First-principles data

compound  space group  system  functional  remark  result
Si0.5Ge0.5(100)-(2×1) slab whose dimer atoms each carry one H  -  surface Si atom (bonded to 2 Si and Ge, and to O of the adsorbate; 1.0 Å below the adsorbate-free surface's top heavy atom) beside reacted MoO2Cl2 (split into Cl2HMoO (with H from the slab, on Ge) and O (on Si)), coverage 0.82 per nm²  r²SCAN+rVV10  one random arrangement of the alloy; other products may be lower  shortest Si–Si bond length 2.32 Å; largest bonded Si–Si distance 2.35 Å; d(Si–Ge) 2.37 Å; Si–O bond length to the adsorbate 1.63 Å
amorphous Si44O66 cell representing SiOₓ at x = 1.5  -  one H2O molecule, at one cell's lowest site, centred 2.79 Å from the nearest atom of the undisturbed glass, closest contact H to O 2.07 Å  r²SCAN+rVV10  not checked against measurements; the glass is a bond-switching model  energy of solution from the gas phase (negative if energetically favourable) -0.67 eV; zero-point correction to the dissolution energy 0.07 eV
gas-phase dissociative ionization e⁻ + Ru(CO)3(tBu-dad) → Ru(CO)2(tBu-dad)⁺ + CO + 2 e⁻  -  tBu-dad: 1,4-di-tert-butyl-1,4-diazabutadiene  PBE0-D3(BJ)//ωB97X-D3(BJ)  not checked against measurements  thermochemical threshold at 0 K 7.37 eV
gaseous (tert-butylimido)tris(ethylmethylamido)tantalum (Ta(NtBu)(NEtMe)3)  -  Ta atom (bonded to 4 N), isolated molecule  PBEsol ΔSCF on r²SCAN+rVV10 geometries  its lab check passed, but lacked some of these elements; its calibration, in a metal, may not carry over; less sure for a transition metal in a compound  Ta 4f7/2 CEBE (vs. vacuum, calibrated to one measured line) 28.55 eV
pristine NiSi(010) in the Pnma setting with b as the smallest lattice parameter  -  F atom (bonded to N; one of 3 alike) of intact adsorbed NF3, coverage 0.89 per nm²  PBEsol ΔSCF on r²SCAN+rVV10 geometries  not checked against measurements; the thin slab distorts; the surface is metastable, as it has a lower form; at best metastable, as a reacted form is lower  F 1s XPS chemical shift referenced to F bonded to N in the free NF3 molecule after addition of the adsorbate-free surface's work function -3.62 eV
gas-phase reaction Mo(NtBu)2I2 → Mo(NtBu)2I + I  -  -  PBE0-D3(BJ)  -  BDE_298 289.0 kJ/mol; ΔS of reaction at T = 298 K and p = 1 bar 150 J/(mol K)
diamond (carbon)  -  substitutional W dopant, neutral, 2 unpaired electrons, 1e20 defects/cm³  HSE06 (partly with r²SCAN force constants) + T-matrix and Boltzmann transport  the same calculation in r2SCAN missed its lab check; leaves out scattering by the defect's spin or reorientation; from a small supercell, whose images affect the defect strongly  mean phonon-defect scattering rate τ⁻¹ at 4 THz from the mass perturbation V_M alone 24 ns⁻¹; mean phonon-defect scattering rate τ⁻¹ at 6 THz from the mass perturbation V_M alone 1300 ns⁻¹; mean phonon-defect scattering rate τ⁻¹ at 8 THz from the mass perturbation V_M alone 270 ns⁻¹; mean phonon-defect scattering rate τ⁻¹ at 12 THz from the mass perturbation V_M alone 78 ns⁻¹; mean phonon-defect scattering rate τ⁻¹ at 16 THz from the mass perturbation V_M alone 55 ns⁻¹; mean phonon-defect scattering rate τ⁻¹ at 24 THz from the mass perturbation V_M alone 75 ns⁻¹
Ti3Si  P4_2/n  -  rev-vdW-DF2  -  d_min(Si-Ti) 2.550 Å; nearest-neighbour Ti-Ti distance 2.704 Å
surface reaction NH3(ads) + Br(ads) → NH2(ads) + HBr(ads) on Mo/N-terminated β-Mo2N(001)  -  -  r²SCAN+rVV10//rev-vdW-DF2  the same calculation in rev-vdW-DF2 missed its lab check; the program warned about an electronic state  transition-state energy relative to the separately adsorbed reactants 2.08 eV
amorphous phase of In-Ga-Zn-O with 2:1:1 cation stoichiometry  -  In atom (with a share of the trapped electrons; neighbours O at 2.11, 2.13 and 2.31 Å; nearest metal In at 2.95 Å; 3.27 Å from the defect) at interstitial H (charge -1; as a hydroxyl; nearest metals In at 2.4 Å, In at 2.6 Å, Zn at 2.6 Å, In at 2.6 Å and In at 3.3 Å)  r²SCAN  such values missed their lab check, which had only other elements; a learned potential made the glass; it may ionize in a larger cell; metals trap two of the electrons, and in HSE06 such forms are almost never as stable as charge +1  C_Q(¹¹⁵In) 296 MHz; EFG tensor asymmetry 0.53
CoSi (cobalt monosilicide)  P2_13  bound C–vacancy pair, with the vacancy on the Co site,, C next to 2 Co and 4 Si  r²SCAN+rVV10 on rescaled r²SCAN geometries  not checked against measurements  ZPE-uncorrected E_bind(C_i–vacancy) with attraction taken as positive 0.77 eV; zero-point-corrected vacancy binding energy E_bind of interstitial C (ZPE from r2SCAN, positive when binding is favorable) 0.81 eV
Si–O bond breaking mediated by two HF in the SiO2 model compound Si(OH)3-OSiH3 in water  -  3 further explicit waters, etchant at 1 mol/L, its parts already together, associative path  r²SCAN-D4/SMD//B3LYP-D4  this method missed its lab check  complexation free energy at 25 °C (reactant complex minus separated reactants) 10.1 kJ/mol; first transition-state free energy with respect to infinitely separated reactants (silicon–fluorine bond formation and hydrogen transfer, 25 °C) 51.8 kJ/mol; ΔG(INT1, adduct) at 25 °C relative to separated reactants 32.2 kJ/mol; relative Gibbs energy of TS2 (3 H transfers, 25 °C, separated reactants = 0) 36.1 kJ/mol; ΔG of the second intermediate vs. separated reactants (adduct, 25 °C) 37.0 kJ/mol; product-complex free energy at 25 °C, referenced to the free reactants 6.0 kJ/mol
fourth intermediate in the aqueous cleavage of the Si-N bond of Si(NH2)2F-NHSiH3 (a cluster model of silicon nitride) by water (helped by HF)  -  3 further explicit waters, etchant at 1 mol/L, associative path; at this point: adduct  ωB97M-V/SMD//B3LYP-D4  -  Si-N Wiberg bond order (bond to the leaving group) 0.67; q_IAO(central Si) 1.81 e; intrinsic atomic orbital (IAO) charge of the departing nitrogen -1.20 e
Nb3Si2  P4/mbm  r2SCAN structure  HSE06 + Boltzmann transport with a constant relaxation time  the same calculation in r2SCAN missed its lab check on Hall coefficients for a constant mean free path  ordinary Hall effect (OHE) coefficient in a weak a-axis magnetic field at 295 K (negative for electrons) -4.30 ×10⁻¹⁰ m³/C; weak-field ordinary Hall constant at 295 K for a c-axis field (positive if hole-like) -5.60 ×10⁻¹⁰ m³/C; ordinary Hall coefficient R_0 in the weak-field limit at 295 K, averaged over directions (negative for electron-like carriers) -4.74 ×10⁻¹⁰ m³/C
Mo (molybdenum)  Im-3m  freestanding 1.78-nm-thick (110)-oriented thin film, 8 atomic layers, with 7.1 F atoms/nm² adsorbed in an ordered layer on the top face, 300 K, current along [001]  PBEsol on rescaled r²SCAN geometries  not checked against measurements  ballistic conductance per unit width for a Fermi level shift of -0.2 eV 24.5 G₀/nm; ballistic conductance per unit width for a Fermi level shift of -0.1 eV 25.1 G₀/nm; ballistic conductance per unit width for a Fermi level shift of +0.1 eV 24.7 G₀/nm; ballistic conductance per unit width for a Fermi level shift of +0.2 eV 25.6 G₀/nm
D022-TiGa3  I4/mmm  -  PBEsol + Boltzmann transport  the same calculation in r2SCAN missed its lab check  ρ_ph along the a axis at 673 K 27.1 micro-ohm cm; ρ_ph along the c axis at 673 K 30.1 micro-ohm cm; direction-averaged phonon-limited resistivity at 673 K 28.0 micro-ohm cm